Simulation summary

1. Zr3Re3Si2B [P-62m], (0001) surface: DFT (r2SCAN) surface energy per unit area 2.8 J/m2
2. Fe$_3$Tl$_2$RbO$_6$ [P2$_1$]: r2SCAN+rVV10 heat of formation -1.5 eV atom⁻¹